DFT results

Formula; Symmetry; Method; Volume [Å³ per atom]
LaAl4AgS8; R3m; r2SCAN meta-GGA; 20.5
Mg2ZrTiN4; P2/m; DFT-LDA; 10.4
TaVMoIr; F-43m; DFT-LDA; 14.6
Cs2LaBiTe4; P2/m; r²SCAN+D4; 42.3